Simulation summary

## amorphous indium-zinc oxide (5:1 In:Zn), H atom (neighbours In at 1.78 Å (which has 4 O), In at 2.29 Å (5 O); nearest O at 2.65 and 2.81 Å) at an O vacancy holding two H (charge +2; as one H on metal and a hydroxyl; the missing O was bonded to 3 In; nearest metals In at 2.0 Å, In at 2.3 Å, In at 2.7 Å, Zn at 2.8 Å and In at 3.5 Å)
LAK on r2SCAN geometries results
remark: such values missed their lab check, which had only other elements; a learned potential made the glass
quadrupole coupling C_Q of ²H: 0.057 MHz
field-gradient asymmetry η: 0.22

## amorphous In-Zn oxide (In:Zn = 1:2), H atom (neighbours Zn at 1.65 Å (which has 4 O), Zn at 1.81 Å (4 O); nearest O at 2.42 and 2.65 Å) at interstitial H (charge -1; as H on metal; nearest metals Zn at 1.7 Å, Zn at 1.8 Å, In at 2.9 Å, Zn at 3.0 Å and Zn at 3.2 Å)
LAK on r2SCAN geometries results
remark: such values missed their lab check, which had only other elements; a learned potential made the glass; usually not the lowest form at this charge
quadrupole coupling C_Q of ²H: 0.054 MHz
field-gradient asymmetry η: 0.37